Calculated properties

Task: estimate the GFN1-xTB (tight binding) result for Ga3AlO6 [R3] (+1.5% uniaxial strain along [0001], other dimensions held).
Answer: E(ε) − E(0) 1.535 meV atom⁻¹ and axial stress under uniaxial loading (tensile positive) 3.115 GPa